{"formula": "gas-phase dissociative ionization e⁻ + PMe2(SiMe3) → PMe(SiMe3)⁺ (rearranged) + CH3 + 2 e⁻", "xc": "ωB97M-V//ωB97X-D3(BJ)", "remark": "not checked against measurements", "thermochemical threshold energy at 0 K [eV]": 9.96}
{"formula": "amorphous indium gallium zinc oxide with an atomic ratio of In:Ga:Zn = 5:1:3", "case": "O atom (neighbours Ga at 1.85 Å (which has 4 O), In at 2.15 Å (6 O), In at 2.20 Å (5 O)), no defects, quench #5, broadening = 1 eV, energy calibrated to expt. ZnO peak", "xc": "LAK with a full core hole on r2SCAN geometries", "remark": "such values missed their lab check; a learned potential made the glass", "onset of the O K-edge absorption (where the cross-section reaches 0.25 Mb) [eV]": 531.67, "centroid of the O K-edge absorption (over 528 to 548 eV) [eV]": 538.18, "peak energy of the O K-edge absorption (1st of 2 peaks) [eV]": 533.6, "peak energy of the O K-edge absorption (2nd of 2 peaks) [eV]": 536.8}
{"formula": "the reaction SiHI2* → SiHI* + I* on Ru/Si-terminated CsCl-type RuSi(110) precovered with 14.4 Si per nm²", "case": "0.97 nm² cell", "xc": "harmonic transition-state theory on RPBE//rev-vdW-DF2", "log10 of the forward rate constant in s⁻¹ (200 °C)": 8.3, "log10 of the forward rate constant in s⁻¹ (300 °C)": 9.0, "log10 of the forward rate constant in s⁻¹ (400 °C)": 9.6}
{"formula": "wurtzite gallium nitride", "case": "Be_Ga-Al_Ga pair, charge 0, spin 1/2, about Cs symmetry, nucleus: N with 1 Al at 1.90 Å and 3 Ga at 1.96 Å, 2.91 Å from the atom with the most spin", "xc": "PBEsol on HSE06 geometries", "isotropic ¹⁴N hyperfine coupling a [MHz]": 2.87, "axial ¹⁴N hyperfine coupling b (A∥ = a + 2b) [MHz]": 2.62, "quadrupole coupling eQVzz/h of ¹⁴N [MHz]": -0.69, "net spin on the atom (in its Voronoi cell) [electrons]": 0.048}
{"formula": "diamond-cubic germanium", "sg": "Fd3̄m, #227", "case": "Cu_Ge, at the measured lattice, charge 0, spin 1/2, about Cs symmetry, nucleus: Cu with 4 Ge at 2.30 to 2.38 Å, part of the defect and with the most spin", "xc": "r2SCAN on HSE06 geometries", "remark": "not checked against measurements; probably depends on the cell's size; sensitive to the k-mesh; rough, as it's sensitive to the k-mesh", "quadrupole coupling eQVzz/h of ⁶³Cu [MHz]": 37.7}
{"formula": "NiCl₂(101̄4)", "case": "ligand transfer Cl* + Sn(acac)2 → acac* + SnCl(acac), which hands acac to a top Ni atom (originally bonded to 5 Cl), in-plane supercell area: 1.44 nm2", "xc": "RPBE//r2SCAN+rVV10", "remark": "not checked against measurements; crowded by its periodic images", "adsorption energy before reaction (negative if bound) [eV]": 0.40}
{"formula": "amorphous In-Ga-O with In:Ga = 3:1", "case": "O atom (neighbours In at 2.12 Å (which has 6 O), In at 2.17 Å (6 O), In at 2.20 Å (5 O), In at 2.24 Å (7 O)), no defects, quench #6, broadening = 1 eV, energy calibrated to expt. ZnO peak", "xc": "r2SCAN with a full core hole", "remark": "such values missed their lab check; a learned potential made the glass", "onset of the O K-edge absorption (where the cross-section reaches 0.25 Mb) [eV]": 531.85, "centroid of the O K-edge absorption (over 528 to 548 eV) [eV]": 538.33, "peak energy of the O K-edge absorption (1st of 2 peaks) [eV]": 533.7, "peak energy of the O K-edge absorption (2nd of 2 peaks) [eV]": 538.2}
{"formula": "aqueous Si–H bond cleavage in Si(OH)₃-H by H2O with the assistance of H₃PO₄", "case": "3 additional explicit H₂O, etchant at 1 mol L⁻¹, associative reaction path", "xc": "PBE0-D3(BJ)/SMD//B3LYP-D4", "remark": "this method missed its lab check; the change with temperature is unreliable", "log10 of the Eyring rate per bond in s⁻¹ (80 °C, 1 mol/L of etchant)": -2.5, "log10 of the Eyring rate per bond in s⁻¹ (160 °C, 1 mol/L of etchant)": -1.5}
{"formula": "first transition state in the aqueous cleavage of the B-O bond of B(OH)2-OSi(OH)3 (a cluster model of borosilicate glass) by HF", "case": "1 further explicit water, etchant at 1 mol/L, associative path; at this point: B-F forms and H transfer", "xc": "B3LYP-D4/C-PCM", "B-O distance (bond to the leaving group) [Å]": 1.418, "magnitude of the imaginary frequency [cm-1]": 381, "B-F distance (forming bond) [Å]": 1.833, "angle between the forming bond and the bond to the leaving group [degrees]": 100}
{"formula": "amorphous Sc2O3", "case": "one Ar atom, at one cell's lowest site, centred 1.22 Å from the nearest atom of the undisturbed glass, closest contact Ar to O 2.65 Å", "xc": "PBE0-D3(BJ) on r2SCAN+rVV10 geometries", "remark": "not checked against measurements; a learned potential made the glass; bonds of the glass change", "solution energy (from the free gas, negative if bound) [eV]": 1.78}
{"formula": "Si-N hydrolysis at SiF₂-NH in the silicon nitride model ring SiF₂NH(SiH₂NH) (aq)", "case": "neat H₂O, associative path, 3 added explicit H₂O", "xc": "LC-ωPBE-D3(BJ)/SMD//B3LYP-D4", "remark": "this method missed its lab check; the change with temperature is unreliable; ωB97M-V's Si-N barriers are far below those from measured etch rates", "log10 of the Eyring rate per bond in s⁻¹ (80 °C, in pure water)": 7.4, "log10 of the Eyring rate per bond in s⁻¹ (160 °C, in pure water)": 7.1}
{"formula": "partially F-terminated AlN(0001) (three F to every four top Al atoms)", "case": "surface F atom (bonded to Al; 0.3 Å below the adsorbate-free surface's top heavy atom) beside intact adsorbed CO, adsorbed at a surface density of 1.00 × 10¹⁴ per cm²", "xc": "r2SCAN+rVV10", "remark": "the slab has an unscreened polarization field; a bond of the surface opens", "bond length F-Al [Å]": 1.73}
{"formula": "monoclinic hafnium oxide", "case": "Ir_Hf, charge 0, spin 1/2, about C1 symmetry, nucleus: O with 1 Ir at 2.13 Å and 3 Hf at 2.17 to 2.32 Å, 2.13 Å from the atom with the most spin", "xc": "DFT-HSE06", "isotropic ¹⁷O hyperfine coupling a [MHz]": -6.07, "axial ¹⁷O hyperfine coupling b (A∥ = a + 2b) [MHz]": -3.41, "quadrupole coupling eQVzz/h of ¹⁷O [MHz]": -4.21, "field-gradient asymmetry η": 0.22, "net spin on the atom (in its Voronoi cell) [electrons]": 0.017, "net s spin on the atom (in its PAW sphere) [electrons]": 0.001}
{"formula": "N2H4 adsorbed on Ru(10-15) precovered with 1.8 (Cp) per nm²", "case": "1.69 nm² cell", "xc": "rev-vdW-DF2", "remark": "this method missed its lab check on clean surfaces", "adsorption energy (negative if bound) [eV]": -1.73}
{"formula": "bare wurtzite ZnO(10-10)", "case": "reaction SiCl4 → SiCl3* + Cl* (dissociative adsorption), computational cell spanning 1.34 nm^2", "xc": "HSE06-D3(BJ)//r2SCAN+rVV10", "remark": "not checked against measurements", "adsorption energy before reaction (negative if bound) [eV]": -0.80, "reaction energy (from the separated reactants to the product) [eV]": -2.83, "reaction energy (from the separated reactants to the product, at the best site found) [eV]": -2.92}
{"formula": "tetragonal PbTiO3", "sg": "P4mm", "case": "Ba on Pb's site", "xc": "DFT-r2SCAN", "Bader charge of the Ba atom (defect charge 0) [e]": 1.59}
{"formula": "monoclinic zirconia", "sg": "P2₁/c, #14", "case": "Os_Zr, charge +2, spin 1, about C1 symmetry, nucleus: O with 1 Os at 1.93 Å and 2 Zr at 2.19 to 2.21 Å, 1.93 Å from the atom with the most spin", "xc": "DD-PBE0 on HSE06 geometries", "isotropic ¹⁷O hyperfine coupling a [MHz]": -5.76, "axial ¹⁷O hyperfine coupling b (A∥ = a + 2b) [MHz]": -10.5, "quadrupole coupling eQVzz/h of ¹⁷O [MHz]": -6.03, "net spin on the atom (in its Voronoi cell) [electrons]": 0.182}
{"formula": "c-silicon", "case": "N_Si-Al_Si pair, N↑ − N↓ equivalent to 0 μB at q = 0 and 1 μB at q = -1", "xc": "DD-r2SCAN", "transition level above valence band (0/-1) [eV]": 0.93, "transition level below conduction band (0/-1) [eV]": 0.22}
{"formula": "α-alumina", "sg": "R3̄c, #167", "case": "Cuᵢ-Mg_Al pair, most stable configuration of each charge state", "xc": "DFT-r2SCAN", "remark": "the supercell may bias an open shell's anisotropy; not checked against measurements", "lowest principal value of the elastic dipole (positive if it expands the crystal) (charge +1, Fermi level at the valence band top) [eV]": 11.4, "middle principal value of the elastic dipole (positive if it expands the crystal) (charge +1, Fermi level at the valence band top) [eV]": 15.8, "highest principal value of the elastic dipole (positive if it expands the crystal) (charge +1, Fermi level at the valence band top) [eV]": 36.9}
{"formula": "RP-structured Sr₄Hf₃O₁₀", "case": "(001)-oriented film under -2% biaxial strain, space group P21/c", "xc": "DFT-PBEsol", "remark": "not checked against measurements; the Ruddlesden-Popper cell can't hold tilts that may lower it", "calculated band gap [eV]": 4.21}
{"formula": "amorphous In-Zn oxide (In:Zn = 5:1)", "case": "In atom (bonded to 5 O; 2.65 Å from the defect) at interstitial H (charge -1; as a hydroxyl; nearest metals Zn at 2.2 Å, In at 2.4 Å, In at 2.5 Å, In at 2.7 Å and In at 3.1 Å)", "xc": "HSE06 on r2SCAN geometries", "remark": "such values missed their lab check, which had only other elements; a learned potential made the glass; the structure isn't a minimum in HSE06; it may ionize in a larger cell; metals trap two of the electrons, and in HSE06 such forms are almost never as stable as charge +1; includes a lasting rearrangement of the glass", "quadrupole coupling C_Q of ¹¹⁵In [MHz]": 224}
{"formula": "wurtzite-structure GaN with 8.33% of its cation sites occupied by Cr", "case": "unstressed single-domain crystal, disorder represented by a single Ga₄₄Cr₄N₄₈ quasirandom cell", "xc": "r2SCAN+rVV10", "remark": "this method missed its lab check; the gap is narrow, which makes responses unsure", "piezoelectric constant d33 [pm/V]": 3.1, "piezoelectric constant d31 [pm/V]": -1.5, "piezoelectric constant d15 [pm/V]": -3.0, "piezoelectric constant d33,f of a clamped film (along c) [pm/V]": 2.24}
{"formula": "transition state for the gas-phase protolysis reaction SiH(CH₃)₃ + CH₃SH → Si(CH₃)₃(SCH₃) + H₂", "case": "on the S = 0 spin surface", "xc": "ωB97X-D3(BJ)", "H-H distance (forming bond) [Å]": 0.94, "H-H Mayer bond order (forming bond)": 0.45}
{"formula": "reaction Al(EtCp)Cl2* → AlCl2* + (EtCp)* on Al/Ru-terminated RuAl(110)", "xc": "r2SCAN+rVV10//rev-vdW-DF2", "remark": "this method puts whole depositions too far uphill; an adsorbate's ring lies on the surface, and has nearly left its metal; the slab's lower magnetic state isn't used", "reaction energy (each species adsorbed separately) [eV]": -0.03}